DFT results

At the the mean of r²SCAN and BEEF-vdW level, O* on Hf_ML/Nb/Hf(0001) (remark: may be unconverged) shows a change in surface work function upon adsorption of 1/4 ML of -0.11 eV. At the HSE06 + spin-orbit coupling level, the S impurity occupying Si site 1 in layer 1 of an amorphous Ti0.50(Si,Ge)0.50 contact to Si0.5Ge0.5 (1 Ge and 3 Si neighbors, wide sample 6) shows a ΔE_seg (bulk reference) of -2.01 eV and an n-SBH change of -0.311 eV.